{"compound": "isolated Mn atom on defective free-standing ML 1T-SnS2 (one V_S, upper S sublayer)", "system": "most stable binding configuration", "method": "r2SCAN+rVV10", "remark": "a lower state that displaces an atom of the sheet isn't counted", "z coordinate relative to the sheet's mid-plane [Å]": -0.69, "QB(Mn) [e]": 1.19, "Hirshfeld magnetic moment of Mn [Bohr magnetons]": 4.34, "total magnetic moment [Bohr magnetons]": 5, "minimum Mn–S distance [Å]": 2.37}
{"compound": "one vanadium atom on free-standing monolayer 1H-MoS2 with oxygen in place of one sulfur of the upper face", "system": "at the first-order saddle point of the penetration path", "method": "r2SCAN+rVV10", "z coordinate relative to the sheet's mid-plane [Å]": -0.23, "QB(V) [e]": 1.27, "Hirshfeld magnetic moment of V [Bohr magnetons]": 0.08, "total magnetic moment [Bohr magnetons]": 1, "minimum V–O distance [Å]": 2.15, "minimum V–S distance [Å]": 2.29}